| Compound | Symmetry | System | Functional | Remark | Result |
|---|---|---|---|---|---|
| AlFeRu2 | Fm-3m | +0.8% biaxial strain parallel to (110) | DFT-r2SCAN | not the ground state | density of states within about 0.2 eV of the Fermi energy 0.710 states/eV per atom; ⟨v_F⟩ 3.498 10⁵ m/s; spin polarisation in the vicinity of the Fermi level 60.46 %; largest on-site spin moment 3.060 Bohr magnetons; element-resolved orbital moment for the most magnetic element 0.064 Bohr magnetons; strain energy per atom 2.473 meV/atom |
| In2ZnPdIr2Ti3 | Amm2 | in the unit cell of Zr3Ir2PdZnIn2 | DFT-PBEsol | - | density of states within about 0.2 eV of the Fermi energy 0.746 states/eV per atom |